Calculated properties

At the HSE level, the (110) surface of Ti3Cu2Al4 in C2/m (11.2 Å film) shows an electronic DOS in a window of about ±0.2 eV centered on the Fermi energy of 0.460 states/eV per atom.